Simulation summary

MnNbPO₂(PO₄) (#14) | r2SCAN+U+rVV10 | computed bandgap 0.08 eV
Ti₂Ru₂Si (#194) | DFT (r2SCAN) | net magnetic moment μ 0.00 Bohr magnetons per atom
Cr₂Si (#139) | DFT (r2SCAN) | crystal density 6.24 g/cc | energy above the lowest-energy combination of other phases 130 meV atom⁻¹ | cohesive energy Ec 3.95 eV/atom | N(EF) 1.03 per eV per atom
Sc2WTe5 (P1) | r2SCAN+rVV10 | ΔHf -0.91 eV/atom
CrRuAl₃ (#99) | DFT (r2SCAN) | net magnetic moment μ 0.20 Bohr magnetons per atom
CuRu₂OI₆ (#71) | r2SCAN+rVV10 | mean atomic volume 31.2 Å^3/atom
V₃Ni₂Si (#227) | DFT (r2SCAN) | crystal density 6.64 g/cc | energy above the lowest-energy combination of other phases 67 meV atom⁻¹ | cohesive energy Ec 5.02 eV/atom | N(EF) 0.61 per eV per atom
Ni₄SiB (#125) | DFT (r2SCAN) | B0 236 GPa
BaMoS3 (P21/m) | DFT (r2SCAN) | crystal density 4.20 g/cc
CoRu₃ (#194) | DFT (r2SCAN) | crystal density 11.77 g/cc | energy above the lowest-energy combination of other phases 128 meV atom⁻¹ | cohesive energy Ec 5.78 eV/atom | N(EF) 0.99 per eV per atom
ordered MgTe₀.₈S₀.₂ (#4) | r2SCAN+rVV10 | mean atomic volume 30.8 Å^3/atom
Sn₂Sb₂O₅ (#20) | r2SCAN+rVV10 | crystal density 6.49 g/cc | energy above the lowest-energy combination of other phases 47 meV atom⁻¹ | cohesive energy Ec 4.50 eV/atom | N(EF) 0.03 per eV per atom
ZrO₂ (#129) | DFT (r2SCAN) | net magnetic moment μ 0.00 Bohr magnetons per atom
Ca₂MnTaO₆ (#14) | DFT (r2SCAN) | net magnetic moment μ 0.00 Bohr magnetons per atom
MgIrAs₂Se₆ (#4) | r2SCAN+rVV10 | mean atomic volume 23.2 Å^3/atom
Mn4Ir2H11 (P1) | DFT (r2SCAN) | crystal density 7.12 g/cc | energy above the lowest-energy combination of other phases -6 meV atom⁻¹ | cohesive energy Ec 3.26 eV/atom